Simulation summary

According to DFT-r2SCAN, BeCdHg4Zn2Te8 (space group Cm, no. 8) (pressure: 2 GPa) has a d_max from Te to its first coordination shell of 2.835 Å and a ΔV/V of -4.157 %.

At the r2SCAN+rVV10 level, ordered MoTe1.75Se0.25 (space group Cm, no. 8) ((100) plane strained biaxially by -2.4%) shows a d_max from Te to its first coordination shell of 2.716 Å and a lattice strain Δd/d0 of the (100) planes of 1.311 %.

According to DFT-HSE06, ordered Mg0.5Cd0.5Te (space group Amm2, no. 38) has a d_max from Te to its first coordination shell of 2.923 Å.

According to rev-vdW-DF2, Sb2SSeTe (space group C2/m, no. 12) ((100) plane strained biaxially by -1%) has a d_max from Te to its first coordination shell of 2.999 Å and a lattice strain Δd/d0 of the (100) planes of 1.105 %.

At the DFT-r2SCAN level, La2BiTe (space group Cmme) (+0.75% biaxial strain in the (001) plane) shows a d_max from Te to its first coordination shell of 3.332 Å and a lattice strain Δd/d0 of the (001) planes of -0.582 %.

At the DFT-r2SCAN level, Bi2TeO6 (space group Cmce, no. 64) (pressure: 3 GPa) shows a d_max from Te to its first coordination shell of 1.945 Å and a ΔV/V of -2.357 %.

According to DFT-HSE06, SbIn3S4Te2 (space group Cm, no. 8) ([001] axis strained uniaxially by -1.6%) has a d_max from Te to its first coordination shell of 3.024 Å.

At the DFT-r2SCAN level, MnP-type ZrTe (pressure: 1 GPa) shows a d_max from Te to its first coordination shell of 3.078 Å and a ΔV/V of -1.079 %.

According to DFT-HSE06, ordered AgGe0.5Si0.5Te2 (space group Fmm2, no. 42) has a d_max from Te to its first coordination shell of 2.923 Å.

At the DFT-r2SCAN level, Ag2Te2Se (space group C2/m) (-3% biaxial strain in the (001) plane) shows a d_max from Te to its first coordination shell of 2.882 Å and a lattice strain Δd/d0 of the (001) planes of 3.443 %.

According to HSE06+D3, SiTe (space group C2, no. 5) ([100] axis strained uniaxially by +1%) has a d_max from Te to its first coordination shell of 2.525 Å and a strain averaged over the two transverse directions of -0.470 %.

At the r2SCAN+D3(BJ) level, W2MoS4Te2 (space group Cm, no. 8) ([010] axis strained uniaxially by -2%) shows a d_max from Te to its first coordination shell of 2.724 Å and a strain averaged over the two transverse directions of 0.423 %.

At the DFT-HSE06 level, AcLaTl2Te3Se (space group C2/m, no. 12) ((001) plane strained biaxially by +1%) shows a d_max from Te to its first coordination shell of 3.501 Å and a lattice strain Δd/d0 of the (001) planes of -0.914 %.

At the DFT-HSE06 level, ordered Sc2Te0.75Se2.25 (space group C2, no. 5) ((010) plane strained biaxially by +3%) shows a d_max from Te to its first coordination shell of 2.980 Å and a lattice strain Δd/d0 of the (010) planes of -1.802 %.

According to DFT-HSE06, Sr4SeTe3 (space group Cmmm) (+2.4% uniaxial strain along [100]) has a d_max from Te to its first coordination shell of 3.388 Å and a strain averaged over the two transverse directions of -0.630 %.

According to DFT-r2SCAN, AgTeS2 (space group Pmn21, no. 31) ((010) plane strained biaxially by +1%) has a d_max from Te to its first coordination shell of 2.378 Å and a lattice strain Δd/d0 of the (010) planes of -0.501 %.